Computed values

Calculations on the gas-phase ion-pair formation e⁻ + Zr(OMe) → Zr⁺ + OCH3⁻ + e⁻ with B2GP-PLYP-D3(BJ)//ωB97X-D3(BJ) (remark: not checked against measurements; spin-contaminated; an atom's spin-orbit lowering may be too small) yield a thermodynamic threshold (T = 0 K) of 9.85 eV.